Task: estimate the B2GP-PLYP-D3(BJ)//ωB97X-D3(BJ) result for gaseous ZrBr2⁻ (doublet, anion of: zirconium dibromide) (remark: a ground state's spin is unsure).
Answer: electronic spin-state splitting E_quartet − E_doublet 0.27 eV

Task: estimate the ωB97M-V//ωB97X-D3(BJ) result for gaseous MnMe(CO)3⁻ (doublet, anion of: tricarbonyl(methyl)manganese).
Answer: electronic spin-state splitting E_quartet − E_doublet 0.24 eV

Task: estimate the r²SCAN-D4//ωB97X-D3(BJ) result for gaseous RuO3⁻ (doublet, anion of: ruthenium trioxide).
Answer: electronic spin-state splitting E_quartet − E_doublet 0.41 eV

Q: What does r²SCAN-D4//ωB97X-D3(BJ) give for gaseous FeCl(CO)3 (name: tricarbonylchloroiron) (remark: a ground state's spin is unsure)?
A: The electronic spin-state splitting E_quartet − E_doublet is 0.27 eV.

Q: What does B2GP-PLYP-D3(BJ)//ωB97X-D3(BJ) give for gaseous FeCpH(CO)2⁺ (doublet, cation of: dicarbonyl(cyclopentadienyl)hydridoiron)?
A: The electronic spin-state splitting E_quartet − E_doublet is 0.60 eV.

Task: estimate the PBE0-D3(BJ)//ωB97X-D3(BJ) result for gaseous Nb(OH)3⁻ (doublet, anion of: trihydroxoniobium).
Answer: electronic spin-state splitting E_quartet − E_doublet 0.02 eV

Task: estimate the B2GP-PLYP-D3(BJ)//ωB97X-D3(BJ) result for gaseous Mo(allyl)(CO)2 (name: (allyl)dicarbonylmolybdenum) (remark: a ground state's spin is unsure).
Answer: electronic spin-state splitting E_quartet − E_doublet 0.36 eV

Task: estimate the r²SCAN-D4//ωB97X-D3(BJ) result for gaseous MnH(CO)3⁻ (doublet, anion of: tricarbonylhydridomanganese).
Answer: electronic spin-state splitting E_quartet − E_doublet 0.33 eV

Q: What does ωB97M-V//ωB97X-D3(BJ) give for gaseous RuCpEt⁻ (doublet, anion of: (cyclopentadienyl)(ethyl)ruthenium)?
A: The electronic spin-state splitting E_quartet − E_doublet is 0.53 eV.

Q: What does ωB97M-V//ωB97X-D3(BJ) give for gaseous IrS2 (name: iridium disulfide) (remark: spin-contaminated)?
A: The electronic spin-state splitting E_quartet − E_doublet is 0.18 eV.

Task: estimate the PBE0-D3(BJ)//ωB97X-D3(BJ) result for gaseous Mo(C6H6)⁻ (doublet, anion of: (benzene)molybdenum).
Answer: electronic spin-state splitting E_quartet − E_doublet 0.28 eV

Q: What does ωB97M-V//ωB97X-D3(BJ) give for gaseous Mo(C4H6)(CO)⁻ (doublet, anion of: (butadiene)(carbonyl)molybdenum) (remark: a ground state's spin is unsure)?
A: The electronic spin-state splitting E_quartet − E_doublet is 0.09 eV.

Task: estimate the B2GP-PLYP-D3(BJ)//ωB97X-D3(BJ) result for gaseous Ru(PMe3)⁻ (doublet, anion of: (trimethylphosphine)ruthenium).
Answer: electronic spin-state splitting E_quartet − E_doublet 0.23 eV

Task: estimate the PBE0-D3(BJ)//ωB97X-D3(BJ) result for gaseous MoOCl(OMe)⁻ (doublet, anion of: chloro(methoxo)oxomolybdenum).
Answer: electronic spin-state splitting E_quartet − E_doublet 0.15 eV

Q: What does ωB97M-V//ωB97X-D3(BJ) give for gaseous RhCl2(NH2)⁺ (doublet, cation of: amidodichlororhodium)?
A: The electronic spin-state splitting E_quartet − E_doublet is 0.34 eV.

Q: What does r²SCAN-D4//ωB97X-D3(BJ) give for gaseous ZrI2⁻ (doublet, anion of: zirconium diiodide) (remark: a ground state's spin is unsure)?
A: The electronic spin-state splitting E_quartet − E_doublet is -0.13 eV.